r2SCAN meta-GGA run on (102)-oriented SrPdIn3 surface [No. 62] finished: work function Φ = 3.44 eV